2H-BaNiO3 (P63/mmc), Fe substituting for Ni, 1 in 6 | r2SCAN+rVV10 | net spin moment of the cell 2 μB | largest spin moment on one atom 1.857 μB
La2Y3ScTe6 (P-1) | MS-PBEl | density of states within about 0.4 eV of the Fermi level 0.666 states/eV per atom